When Mg diffusion along the Σ19 (331)[1-10] symmetric tilt grain boundary in fcc Al is calculated with RPBE (remark: the same calculation in r2SCAN missed its lab check; may depend on the cell's width), the minimum activation energy over directions, referenced to bulk diffusion is -0.25 eV and the activation energy of the triple product sδD_gb minus that of bulk diffusion (easiest direction) is -0.48 eV.